Calculated properties

[r2SCAN + Landauer transport] Co occupying Si sites at the (113) twin plane in C54 TiSi2, solute loading 1.4 atoms nm⁻², a the shortest axis, c the longest (remark: this method missed its lab check on pure metals' clean boundaries; the solute changed the boundary's structure; may not be converged): increase in resistance-area product over the clean boundary = 0.25 fΩ m², specific resistance = 1.92 fΩ m², average probability of electron reflection = 53.5 %, Landauer conductance per unit area = 0.2792 ×10¹⁵ S/m²
[r²SCAN] hexagonal Ti (titanium) in P6_3/mmc, Ni substituting for Ti at the unstable stacking fault for 1/3[-12-10] slip on (10-10) (remark: this method probably overstates the magnetism): d_min(Ni–X) at the site nearest the fault plane, X = any neighboring atom = 2.417 Å, shortest bond length of Ni in the bulk-like region away from the fault = 2.766 Å
[G0W0@ωB97X-D3(BJ)//ωB97X-D3(BJ)] gaseous InMe3(CO), name: carbonyltrimethylindium: binding energy of occupied level 1 counted down from the HOMO, degenerate levels counted once = 9.1 eV
[PBEsol ΔSCF on r2SCAN+rVV10 geometries] clean W(110) surface, C atom (in C2H6Al; bonded to 3 H and Al, and to W of the surface) of the adsorbed product of the step AlHMe2 → AlMe2* + H*, coverage = 0.88/nm2 (remark: not checked against measurements; the product may have lower forms): core-level C 1s binding-energy shift (relative to C bonded to 3 H and Al in gaseous AlHMe2, after adding the adsorbate-free surface's work function) = -1.35 eV